Simulation summary

formula, space group, system, theory, volume [Å³ per atom]
AgGaSeS, I2₁2₁2₁, "biaxial ε_∥ = -1%, (001) plane", DFT-LDA, 22